ordered Mg$_{0.125}$Cd$_{0.75}$Zn$_{0.125}$Se (P$\bar{4}$2m), Sb$_{Se}$ (next to 3 Cd and 1 Mg), on 1 of 16 sublattice sites / HSE06 (remark: doubtful) / substitution energy: 2.82 eV